reaction 5 MoCl5(g) + 3 SiCl4(g) + 37/2 H2(g) → Mo5Si3(s) + 37 HCl(g)
functional: rev-vdW-DF2
remark: this method missed its lab check, putting depositions too far uphill
electronic energy change of the reaction, ΔE: 9.16 eV
reaction free energy at 200 °C with each gas at 1 bar: 1.77 eV
reaction free energy at 300 °C with each gas at 1 bar: 0.21 eV
reaction free energy at 400 °C with each gas at 1 bar: -1.31 eV

AlInP2 in #115, Na_Al
functional: DFT-r2SCAN
remark: this charge state isn't settled
Bader charge of the Na atom in charge state +4: 0.80 e
Bader charge of the Na atom in charge state -2: 0.79 e

CH3OH* → CH2OH* + H* on Mo(321) precovered with 9.0 CO/nm², simulation cell of 1.11 nm² in the surface plane
functional: RPBE//rev-vdW-DF2
remark: not checked against measurements; the layer rearranges into a higher form than its reference, and a lower one may exist; the layer has a lower arrangement that the search missed; the search may have missed a lower arrangement of the layer
reaction energy with each species adsorbed separately: 0.63 eV

Ge(100)-p(2×2) (clean, buckled dimers), C atom (bonded to H and 2 C, and to Ge of the surface) of intact adsorbed RuCp2, surface concentration Γ = 0.78 nm⁻²
functional: HSE06 ΔSCF on r2SCAN+rVV10 geometries
remark: its lab check passed, but had no case like this; partly dissociated, with a bond stretched by over 18%
C 1s core-level binding energy (CLBE, from the surface's pre-adsorption vacuum level, aligned to one measured peak): 289.00 eV

gaseous HfO2, name: hafnium dioxide
functional: PBE0-D3(BJ)//ωB97X-D3(BJ)
EA_ad: 2.10 eV

AlIr in #221, Pt_Al
functional: optB86b-vdW on r2SCAN geometries
remark: not checked against measurements; may not be converged with the cell's size
dissolution energy of Pt with elemental bulk Pt and Al as reference states: 2.43 eV

the aqueous cleavage of the Si-O bond of Si(OSiH3)2(OH)-OH (a cluster model of SiO2) by HF2⁻ with NH4⁺, 3 further explicit waters, etchant at 1 mol/L, its parts already together, associative path
functional: r2SCAN-D4/SMD//B3LYP-D4
remark: this method missed its lab check; the change with temperature is unreliable
base-10 logarithm of the per-bond Eyring rate in s⁻¹ at 80 °C and a pre-associated etchant concentration of 1 mol L⁻¹: 4.2

amorphous In-Ga-Zn oxide (In:Ga:Zn = 2:1:3), In atom (bonded to 5 O and 1 H; to 6 O without the defect; 2.03 Å from the defect) at an O vacancy holding two H (charge +2; as one H on metal and a hydroxyl; the missing O was bonded to 3 In and 1 Zn; nearest metals In at 2.1 Å, In at 2.1 Å, Zn at 2.5 Å, In at 2.6 Å and Zn at 3.2 Å)
functional: LAK on r2SCAN geometries
remark: such values missed their lab check, which had only other elements; a learned potential made the glass
indium-115 quadrupolar coupling C_Q: 74 MHz

α-quartz silicon(IV) oxide, (Ge_Si–H_i) defect complex, net magnetization 1 μB (q = 0), 0 μB (q = -1)
functional: DFT-HSE06
remark: it has rearranged away from the named sites; one charge is never the lowest (negative U)
acceptor ionization energy (0/−1): 4.54 eV
charge-state transition level (0/−1) under the CBM: 3.28 eV

rhombohedral lanthanum aluminium oxide, (Sr_La–Sr_La) defect complex, minimum-energy configuration at every charge state
functional: DFT-HSE06
remark: rough, as the host's stress is far from linear; the pair may not be bound; not checked against measurements
charge-state -2 relaxation volume, Fermi level pinned to the valence band edge: 1.2 Å3
relaxation volume for q = -2, E_F at the CBM: 4.1 Å3
sensitivity of the defect formation energy to biaxial tensile strain in the (001) plane, charge state -2, electron chemical potential at the VBM: 12 meV/%
strain sensitivity of the defect formation energy under [100] uniaxial tensile stress, signed minimum over orientations (q = -2, Fermi level at VBM): -10 meV/%
maximum strain derivative of the defect formation energy over orientations, uniaxial tension along [100], charge state -2, Fermi level at the VBM: 13 meV/%

amorphous indium gallium zinc oxide with an atomic ratio of In:Ga:Zn = 2:3:1, O atom (neighbours Ga at 1.81 Å (which has 4 O), In at 2.14 Å (5 O), In at 2.17 Å (4 O); 3.38 Å from the defect) at an O vacancy (charge 0; the missing O was bonded to 3 In; nearest metals In at 1.8 Å, In at 2.0 Å, In at 2.5 Å, Zn at 3.4 Å and Ga at 3.5 Å), broadening of 1 eV, energy axis shifted so the ZnO peak matches experiment
functional: LAK with a full core hole on r2SCAN geometries
remark: such values missed their lab check; a learned potential made the glass
O K-edge XANES onset energy at σ = 0.25 Mb: 531.40 eV
E_centroid (O K-edge XAS, 528–548 eV): 538.94 eV
O K-edge XANES peak energy (peak 1 of 3): 535.6 eV
energy position of oxygen K-edge XANES peak 2 of 3: 537.6 eV
O K-edge XANES peak position (peak 3 of 3): 545.2 eV

near-interfacial V_O center in the Al2O3 (amorphous)/β-Ga2O3(-201) stack, 6.0 Å from interface 1 on the β-Ga2O3 side, 4-fold Ga-coordinated site
functional: DFT-HSE06
remark: one site in one model; a metastable level; this method missed its lab check
ε(+2/+1) above the β-Ga2O3 valence band maximum: 3.59 eV
transition level below conduction band of β-Ga2O3 (+2/+1): 0.60 eV
thermodynamic transition level ε(+2/+1) relative to the valence band maximum of amorphous Al2O3: 2.90 eV
trap level (+2/+1) below E_C of a-Al2O3: 2.54 eV
ε(+1/0) above the β-Ga2O3 valence band maximum: 2.85 eV
transition level below conduction band of β-Ga2O3 (+1/0): 1.34 eV

gaseous Sc(OH)(OEt)2, name: diethoxo(hydroxo)scandium
functional: B2GP-PLYP-D3(BJ)//ωB97X-D3(BJ)
remark: not checked against measurements
vertical ionisation energy (VIE): 9.71 eV
ionization energy (adiabatic): 8.94 eV
EA_ad: 0.22 eV
vertical electron detachment energy of the anion: 0.54 eV

reaction Ir(MeCp)(cod)* → Ir(cyclo[CCH2CH2CHCHCH2CH2CH])(MeCp)* + H* on Ir(211) precovered with 7.7 O per nm², 1.82 nm² cell, cod: 1,5-cyclooctadiene
functional: optB88-vdW//rev-vdW-DF2
remark: the same calculation in rev-vdW-DF2 missed its lab check on clean surfaces' barriers
transition-state energy referenced to the vapor-phase reactant: -0.15 eV

hydroxylated (001) face of anatase-phase TiO2 bearing 4.7 terminal OH groups per square nanometer, C atom (bonded to 2 H and 2 C; one of 2 alike) of intact adsorbed butanal, surface concentration Γ = 0.78 nm⁻²
functional: r2SCAN ΔSCF on r2SCAN+rVV10 geometries
remark: the real surface's full reconstruction is left out; at best metastable, as a reacted form is lower; a bond of the surface opens
C 1s core-level binding energy (CLBE, from the surface's pre-adsorption vacuum level, aligned to one measured peak): 290.61 eV

the aqueous reaction HF + W(O)2(OH)(NHW(O)2(OH)) → W(O)2(OH)(NH2) + W(O)2F(OH), undissociated molecules at 1 mol/L in pure water, no explicit solvent
functional: ωB97M-V/C-PCM//B3LYP-D4
remark: checked against only a few measurements
reaction free energy at 25 °C: -56.6 kJ mol⁻¹